First-principles data

bare Ru(0001), ordered monolayer of the alcohol C4H10O (R-OH → RO* + ½ H2, R = butyl), 4.54 molecules per nm², 2 per cell; rev-vdW-DF2 (remark: not checked against measurements); reaction energy per molecule (from the uncoated surface and the gas, negative if favourable) -1.02 eV; reaction energy per area (from the uncoated surface and the gas, negative if favourable) -4.6 eV/nm²; work function of the uncoated surface 5.33 eV
pristine m-ZrO2(-111), ordered monolayer of the phosphonic acid C11H25O3P (R-PO(OH)2 → RPO3H* + H*, R = undecyl, H* on a surface anion), areal density 4.51 nm⁻², 2-molecule supercell; optB88-vdW on rev-vdW-DF2 geometries (remark: not checked against measurements; a proton has passed between the heads, so the equation gives their average form); reaction energy per molecule (from the uncoated surface and the gas, negative if favourable) -3.82 eV
clean α-Al2O3(0001) surface, ordered monolayer of the phosphonic acid C11H25O4P (R-PO(OH)2 → RPO3H* + H*, R = 11-hydroxyundecyl, H* on a surface anion), areal density 2.56 nm⁻², 1-molecule supercell; optB88-vdW on rev-vdW-DF2 geometries (remark: not checked against measurements; protons moved, so the layer isn't quite the equation's product; includes a rearrangement of the surface); reaction energy per molecule (from the uncoated surface and the gas, negative if favourable) -5.65 eV
β-Si3N4(0001) with 6.0 OH and 6.0 NH per nm², ordered monolayer of the silanetriol C12H28O3Si (O-H* + R-Si(OH)3 → O-Si(OH)2R* + H2O, R = dodecyl), 2 molecules per nm², 1 per cell; rev-vdW-DF2 (remark: not checked against measurements; the silanes aren't cross-linked); reaction energy per molecule (from the uncoated surface and the gas, negative if favourable) -1.53 eV; reaction energy per area (from the uncoated surface and the gas, negative if favourable) -3.1 eV/nm²
α-cristobalite SiO2(101) with 4.9 single silanols per nm², ordered monolayer of the aminosilane C6H17NSi (O-H* + R-SiMe2(NMe2) → O-SiMe2R* + HNMe2, R = ethyl), 2.45 molecules per nm², 2 per cell; rev-vdW-DF2 (remark: not checked against measurements); reaction energy per molecule (from the uncoated surface and the gas, negative if favourable) -1.00 eV; reaction energy per area (from the uncoated surface and the gas, negative if favourable) -2.5 eV/nm²
pristine m-HfO2(-111), ordered monolayer of the sulfonic acid C12H26O3S (R-SO3H → RSO3* + H*, R = dodecyl, H* on a surface anion), areal density 4.58 nm⁻², 2-molecule supercell; BEEF-vdW on rev-vdW-DF2 geometries (remark: not checked against measurements); reaction energy per molecule (from the uncoated surface and the gas, negative if favourable) -2.39 eV
clean molybdenum (110) surface, ordered monolayer of the thiol C6H6S (R-SH → RS* + ½ H2, R = phenyl), areal density 4.77 nm⁻², 2-molecule supercell; BEEF-vdW on rev-vdW-DF2 geometries (remark: not checked against measurements); reaction energy per molecule (from the uncoated surface and the gas, negative if favourable) -2.37 eV; work function of the uncoated surface 4.80 eV
clean tantalum (110) surface, ordered monolayer of the thiol C12H26S (R-SH → RS* + ½ H2, R = dodecyl), areal density 3.72 nm⁻², 2-molecule supercell; rev-vdW-DF2 (remark: not checked against measurements); reaction energy per molecule (from the uncoated surface and the gas, negative if favourable) -3.73 eV; reaction energy per area (from the uncoated surface and the gas, negative if favourable) -13.9 eV/nm²; work function of the uncoated surface 5.06 eV